Computed values

Calculations on monoclinic KHCl₂ (space group P2₁/m, monoclinic) (fixed TlHCl₂ cell) with rev-vdW-DF2 yield an average nearest-neighbor distance of 1.933 Å and an average nearest-neighbor distance at the 9-coordinate K site of 3.219 Å. Calculations on tetragonal WZr₄ (space group I4/m, tetragonal) (fixed Ta₄W cell) with r²SCAN yield an average nearest-neighbor distance of 2.737 Å and an average nearest-neighbor distance at the 14-coordinate Zr site of 3.036 Å. Calculations on SrCrO2 (space group P4/mmm) (on the lattice of SrCuO2) with GGA-PBEsol yield an average nearest-neighbor distance of 2.113 Å and an average nearest-neighbor distance at the 4-coordinate Cr site of 1.952 Å. With r²SCAN, we obtain for rhombohedral sodium ferrite (NaFeO₂) (space group R3̄m, rhombohedral) (fixed NaCoO₂ cell) an average nearest-neighbor distance of 2.054 Å and an average nearest-neighbor distance at the 6-coordinate Fe site of 1.998 Å. With GGA-PBEsol, we obtain for orthorhombic Zn₅MgS₆ (space group C222, orthorhombic) (fixed MgCd₅S₆ cell) an average nearest-neighbor distance of 2.500 Å and an average nearest-neighbor distance at the 4-coordinate Zn site of 2.495 Å. With GGA-PBEsol, we obtain for Heusler-type trimanganese silicide (uniaxial ε_[111] = +1%, ε_⊥ = 0) (remark: doubtful) an average nearest-neighbor distance of 2.413 Å, a shortest Mn–neighbor distance in the first coordination shell of 2.413 Å and a longest Mn bond length in the first coordination shell of 2.435 Å. Calculations on rhombohedral SnCN₂ (space group R3̄m, rhombohedral) (fixed ZnCN₂ cell) with r²SCAN yield an average nearest-neighbor distance of 1.464 Å and an average nearest-neighbor distance at the 6-coordinate Sn site of 2.175 Å. With r²SCAN, we obtain for rhombohedral Ti₂WZr₂C₅ (space group R3m, rhombohedral) (uniaxial ε_[0001] = +2%, ε_⊥ = 0) an average nearest-neighbor distance of 2.241 Å, a shortest W–neighbor distance in the first coordination shell of 2.208 Å and a longest W bond length in the first coordination shell of 2.213 Å. With r²SCAN, we obtain for rhombohedral Cu₄AgIr₂Ru (space group R3̄m, rhombohedral) (fixed RuNi₂AgCu₄ cell) an average nearest-neighbor distance of 2.497 Å and an average nearest-neighbor distance at the 14-coordinate Ir site of 2.689 Å. Calculations on orthorhombic SnIn₂Sr₃Ge (space group Imm2, orthorhombic) (fixed Sr₃Al₂SnGe cell) with r²SCAN yield an average nearest-neighbor distance of 2.964 Å and an average nearest-neighbor distance at the 3-coordinate In site of 2.698 Å. Calculations on rhombohedral Hf₂ScLiO₆ (space group R3, rhombohedral) (fixed LiScPb₂O₆ cell) with GGA-PBEsol yield an average nearest-neighbor distance of 2.080 Å and an average nearest-neighbor distance at the 6-coordinate Hf site of 2.116 Å. With GGA-PBEsol, we obtain for Co3CuNi2 (space group P3m1) (on the lattice of Co3PtNi2) an average nearest-neighbor distance of 2.470 Å and an average nearest-neighbor distance at the 12-coordinate Cu site of 2.565 Å. Calculations on tetragonal BiSm₂O₂ (space group I4/mmm, tetragonal) (fixed La₂BiO₂ cell) with GGA-PBEsol yield an average nearest-neighbor distance of 2.579 Å and an average nearest-neighbor distance at the 4-coordinate Sm site of 2.288 Å. Calculations on Ca2Pd3As (space group R-3m) (on the lattice of Ca2Ni3As) with r²SCAN yield an average nearest-neighbor distance of 2.680 Å and an average nearest-neighbor distance at the 6-coordinate Pd site of 2.575 Å. Calculations on cubic TaZrK₂C₆ (space group Fm3̄m, cubic) (fixed K₂ZrTaO₆ cell) with r²SCAN yield an average nearest-neighbor distance of 2.183 Å and an average nearest-neighbor distance at the 2-coordinate C site of 2.043 Å. With GGA-PBEsol, we obtain for monoclinic Cu₂USr₂S₅ (space group C2/m, monoclinic) ([001], [010] shear strain component = +1.5%) an average nearest-neighbor distance of 2.454 Å, a shortest Sr–neighbor distance in the first coordination shell of 2.914 Å and a longest Sr bond length in the first coordination shell of 3.571 Å. With r²SCAN, we obtain for tetragonal CdBa₂N₂ (space group I4/mmm, tetragonal) (fixed Ba₂ZnN₂ cell) an average nearest-neighbor distance of 2.184 Å and an average nearest-neighbor distance at the 2-coordinate Cd site of 2.007 Å. Calculations on tetragonal Zn₄Au₄Ge (space group I4/mmm, tetragonal) (fixed Au₄Ag₄Ge cell) with r²SCAN yield an average nearest-neighbor distance of 2.850 Å and an average nearest-neighbor distance at the 12-coordinate Zn site of 2.897 Å. Calculations on rhombohedral ZnRh₂Ba₂ (space group R3̄m, rhombohedral) (+1.6% equibiaxial strain in (101̄0), other strain components zero) with GGA-PBEsol (remark: doubtful) yield an average nearest-neighbor distance of 2.695 Å and a longest Rh bond length in the first coordination shell of 2.862 Å. Calculations on monoclinic VKSe₂O₈ (space group C2/m, monoclinic) (fixed KVS₂O₈ cell) with r²SCAN yield an average nearest-neighbor distance of 1.759 Å and an average nearest-neighbor distance at the 4-coordinate Se site of 1.649 Å. With r²SCAN, we obtain for monoclinic SnTi₂ZrS₈ (space group C2/m, monoclinic) ([010], [001] shear strain component = +1.5%) an average nearest-neighbor distance of 2.467 Å, a shortest S–neighbor distance in the first coordination shell of 2.444 Å and a longest S bond length in the first coordination shell of 2.576 Å. With r²SCAN, we obtain for tetragonal GaCu₂Mg (space group I4̄m2, tetragonal) an average nearest-neighbor distance of 2.669 Å, an a-axis lattice constant of 3.774 Å, a c-axis length of 7.836 Å and an average nearest-neighbor distance at the 12-coordinate Cu site of 2.703 Å. Calculations on In2TiSe3 (space group P21/m) (on the lattice of In2ZrSe3) with r2SCAN+rVV10 yield an average nearest-neighbor distance of 2.694 Å and an average nearest-neighbor distance at the 6-coordinate Ti site of 2.616 Å. With GGA-PBEsol, we obtain for RbAuCl4 (space group P21/c) (on the lattice of KAuCl4) an average nearest-neighbor distance of 2.441 Å and an average nearest-neighbor distance at the 9-coordinate Rb site of 3.329 Å. With HSE, we obtain for Pb3O4 (space group Pbam) (+1% biaxial strain in the (001) plane, other dimensions held) an average nearest-neighbor distance of 2.207 Å, a shortest Pb–neighbor distance in the first coordination shell of 2.149 Å and a longest Pb bond length in the first coordination shell of 3.256 Å. Calculations on hexagonal MgMoTiC (space group P6₃mc, hexagonal) (fixed TiMoInC cell) with r²SCAN yield an average nearest-neighbor distance of 2.312 Å and an average nearest-neighbor distance at the 12-coordinate Mg site of 3.051 Å. With r²SCAN, we obtain for orthorhombic PtFe₃Zr₈ (space group C222, orthorhombic) ([001], [010] shear strain component = +1.2%) an average nearest-neighbor distance of 2.688 Å, a shortest Zr–neighbor distance in the first coordination shell of 2.629 Å and a longest Zr bond length in the first coordination shell of 2.836 Å. With r²SCAN, we obtain for rhombohedral Ga₇N₂P₂As₃ (space group R3m, rhombohedral) ([0001], [11̄00] shear strain component = +2.4%) an average nearest-neighbor distance of 2.209 Å, a shortest As–neighbor distance in the first coordination shell of 2.354 Å and a longest As bond length in the first coordination shell of 2.440 Å. Calculations on monoclinic VZrTiTe₆ (space group Cm, monoclinic) (+1.6% equibiaxial strain in (001), other strain components zero) with r2SCAN+rVV10 yield an average nearest-neighbor distance of 2.786 Å, a shortest Zr–neighbor distance in the first coordination shell of 2.849 Å and a longest Zr bond length in the first coordination shell of 2.917 Å. With GGA-PBEsol, we obtain for trigonal Al₃AgCo₂ (space group P3m1, trigonal) (fixed Co₂CuAl₃ cell) an average nearest-neighbor distance of 2.525 Å and an average nearest-neighbor distance at the 12-coordinate Ag site of 2.688 Å. Calculations on ReNiSn (space group F-43m) (on the lattice of MnNiSn) with GGA-PBEsol yield an average nearest-neighbor distance of 2.506 Å and an average nearest-neighbor distance at the 4-coordinate Re site of 2.506 Å. With GGA-PBEsol, we obtain for monoclinic KGeVCl₆ (space group C2, monoclinic) (spin spiral with a rotation angle of 90°) an average nearest-neighbor distance of 2.475 Å.